Compound; Space group; System; Functional; Remark; Result
amorphous Si3N4 with 4.3 NH2 and 4.3 NH per nm²; -; "reaction [C2H4S2]H* + HfCl4 → [C2H4S2]HfCl3* + HCl at a full inhibitor layer of 1,2-ethanedithiol (bound by ethanedithiol + NH2* → C2H5S2* + NH3; 3.4 per nm²), 1.16 nm² cell, gas at 10 Pa"; transition-state theory on HSE06-D3(BJ)//r²SCAN+rVV10; "not checked against measurements; its edge-sharing tetrahedra may be unusually reactive; one patch of a glass that a learned potential made; the reference layer relaxed to a lower form; the slab has a lower form; with estimated vibrations"; "activation energy for reaction out of the adsorbed state from the Arrhenius equation at 250 °C 1.06 eV; decadic logarithm of the rate coefficient in s⁻¹ for reaction out of the adsorbed state at 250 °C 2.9; log10 kr (reverse reaction, kr in s⁻¹) at 250 °C 12.2; log10 of the reaction probability per impingement at T = 250 °C -2.6"
adsorbed layer of atomic nitrogen on MoSi2(110) (tetragonal phase, Mo/Si-terminated); -; 1.25 nm² cell; optB88-vdW//rev-vdW-DF2; "not checked against measurements; the surface itself rearranges; may be far too high, as forms that rebuild the surface were set aside"; "average formation energy per adsorbate at a coverage of 12.0 nm⁻², relative to gas-phase N2 -0.56 eV; average formation energy per adsorbate at a coverage of 13.6 nm⁻², relative to gas-phase N2 -0.47 eV; average formation energy per adsorbate at a coverage of 16.8 nm⁻², relative to gas-phase N2 -0.22 eV"
polar orthorhombic ZrO2; -; platinum at an interstitial site (Pt_i); DD-RSH-CAM; this charge state isn't settled; "r_min(Pt–O), charge state q = +5 1.95 angstrom; r_min(Pt–O), charge state q = +4 1.96 angstrom; r_min(Pt–O), charge state q = +2 1.95 angstrom; r_min(Pt–O), charge state q = 0 1.97 angstrom; r_min(Pt–Zr), charge state q = -4 2.42 angstrom"
α-quartz SiO2; P3221; interstitial F next to interstitial H, charge -1, spin 1/2, about C1 symmetry, nucleus: O with 2 Si at 1.61 Å, 2.31 Å from the atom with the most spin; HSE; this charge is never the stable one; "¹⁷O principal hyperfine coupling constant (smallest in magnitude) -25.3 MHz; oxygen-17 hyperfine interaction tensor eigenvalue with the middle absolute value -25.4 MHz; principal component of A(¹⁷O) with the largest absolute value -38.8 MHz; core-polarisation term of the isotropic ¹⁷O HFCC 2.89 MHz"
3C-SiC (F-43m) with Sn on 1.56% of the C sites (7.6×10²⁰ cm⁻³); -; periodic array of neutral dopants, at the undoped r2SCAN lattice, no spin-orbit coupling; HSE06 on r²SCAN geometries; not checked against measurements; "no. of free carriers per dopant (host conduction or valence band) 0.00; calculated undoped band-gap energy Eg0 2.223 eV"
LuNi4B; P6/mmm; r2SCAN structure; GGA-PBEsol; -; average Fermi velocity 4.19 ×10⁵ m/s
WC; P-6m2; free-standing 0.83 nm diameter [10-10] nanowire, 26 atoms per repeat, as W13C13; r²SCAN; -; "fractional coordination loss 1 − ⟨Z⟩/Z_bulk of the ideal cut (neighbors within 2.64 Å) 27 %; share of atoms with fewer nearest neighbours than in the bulk (ideal cut) 69 %"
[Cu(C3H4N2)2(H2O)4]²⁺ dissolved in water; -; "octahedral, doublet, ligand bound by 2 ring N, protonated at ring N ×2; ligand, in any protonation state: imidazole"; B3LYP-D4/C-PCM with no outer waters; -; "Cu–N(ring) bond length 1.989 angstrom; distance from Cu to the nearest coordinated water oxygen 2.067 angstrom; longest Cu–OH2 bond length 2.425 angstrom"
Ir(CH2CHCH2)(CO)* → Ir(CO)* + CH2CHCH2* on Ir(211); -; -; harmonic transition-state theory on r²SCAN+rVV10//rev-vdW-DF2; the same calculation in rev-vdW-DF2 missed its lab check on barriers; "decadic logarithm of the forward rate coefficient in s⁻¹ at 200 °C 11.6; decadic logarithm of the forward rate coefficient in s⁻¹ at 300 °C 11.8; decadic logarithm of the forward rate coefficient in s⁻¹ at 400 °C 11.9; log10 of the reverse reaction rate per site in s⁻¹ at unit coverages and 300 °C 7.6"
amorphous WO3 slab with a surface OH density of 4.1 per nm², modeling the native oxide on tungsten; -; "reaction O-H* + MoCl5 → O-MoCl4* + HCl at a full inhibitor layer of (dimethylamino)trimethylsilane (bound by SiMe3(NMe2) + H* → SiC3H9* + C2H7N; 2.7 per nm²), 1.46 nm² cell"; optB88-vdW//r²SCAN+rVV10; "not checked against measurements; a product has no bond to the surface, and might desorb; a surface atom is drawn up, over an unknown barrier; its electronic state is in doubt; may be too low, as electrons probably enter the slab's coarsely sampled conduction band; one patch of a glass that a learned potential made"; adsorbed-product state energy with respect to the isolated reactants -0.57 eV
gas-phase dipolar dissociation e⁻ + Mg(NH2) → Mg⁺ + NH2⁻ + e⁻; -; -; CCSD(T)//ωB97X-D3(BJ); not checked against measurements; thermodynamic energy threshold E_thr at 0 K 8.83 eV
pair of neutral Rb and Sr atoms in vacuum; -; lowest electronic state found, head-on collision, by centre-of-mass energy; scalar-relativistic CCSD(T); not checked against measurements; distance of closest approach r0 at E = 1000 eV 0.633 angstrom
amorphous InGaZnO4 with a low mass density of 4.75 g cm⁻³; -; "In atom (neighbours O at 2.09, 2.09, 2.13 and 2.13 Å; nearest metal Zn at 3.16 Å; 1.95 Å from the defect) at an O vacancy (charge +1; the missing O was bonded to 2 In and 1 Ga; nearest metals Ga at 1.7 Å, In at 2.0 Å, In at 2.3 Å, Ga at 3.3 Å and Zn at 3.8 Å)"; r²SCAN; "not checked against measurements; a learned potential made the glass; this method's Ga and In couplings were 30 to 70% too small in two measured radicals; the isotropic part lacks core polarization; this form is never the stable one in HSE06"; "isotropic hyperfine constant A_iso of ¹¹⁵In 1149 MHz; smallest-magnitude principal value of the ¹¹⁵In hyperfine tensor 1104 MHz; second-strongest principal hyperfine coupling to the indium-115 nucleus 1112 MHz; principal hyperfine parameter Aii of ¹¹⁵In (largest in magnitude) 1232 MHz"
stepped (000-1) surface of 4H-SiC (bilayer step height), all other surface sites capped by H; -; "reaction SiH3* + H* → SiH2* + H2(g) (elimination from an adsorbed fragment; the group's H leaves with the other site's H) at two neighbouring atoms of a step's edge (Si-SiH3 and Si-H), 2.62 nm² cell"; transition-state theory on rev-vdW-DF2//r²SCAN+rVV10; not checked against measurements; "log10 k (k in s⁻¹) at 1100 °C 3.6; log10 k (k in s⁻¹) at 1350 °C 5.3; log10 k (k in s⁻¹) at 1600 °C 6.5"
clean monoclinic HfO2(-111) surface; -; "C atom (bonded to 3 F and C; one of 2 alike) of intact adsorbed hexafluoroacetylacetone (enol), coverage 0.76 per nm²"; PBEsol ΔSCF on r²SCAN+rVV10 geometries; "not checked against measurements; at best metastable, as a reacted form is lower"; C 1s core-electron binding energy shift (ΔCEBE) relative to isolated Hhfac (C attached to 3 F and C, bonds to non-H atoms of 1.34, 1.34, 1.34 and 1.52 Å) -1.49 eV
hydrogenated amorphous silicon carbonitride (SiCN:H) with 39% H (modelled as Si36N22C28H54); -; reaction Si-C + H2S → Si-SH + H-C of one molecule with one Si-C bond, at one 1.92 Å bond picked for a low transition state, with the attacked Si bonded to 2 N and 2 C, and the leaving C to 1 H and 3 Si at angles of 93°, 102° and 146° to the bond, at the transition state; r²SCAN+rVV10; "the glass is a bond-switching model; a higher saddle may lie on the way"; "wavenumber of the imaginary mode with the remaining glass immobilised 7 cm^-1; Si–C distance (attacked atom to leaving atom) 2.24 angstrom; r(Si_attacked–S_molecule) 3.15 angstrom; separation between the incoming molecule's S and the transferred H 2.11 angstrom; r(leaving C···transferred H) 1.15 angstrom"